First-principles data

Calculations on monoclinic Cr$_2$Ga$_2$V$_3$ (C2/m, monoclinic) with r²SCAN yield a states at the Fermi level of 0.64 per eV per atom.
Calculations on Mn3FeGe2 (Ibam) with r²SCAN yield a states at the Fermi level of 0.70 per eV per atom.